Calculated properties

With rVV10, we obtain for a 2D form of In₃Bi₂SbTe₉ (Cm) (1L) a theoretical band-gap energy of 0.27 eV. Calculations on Co₄MgGe₆ (I-42m) with HISS yield a DOS within ~0.4 eV of EF of 0.187 states/eV per atom.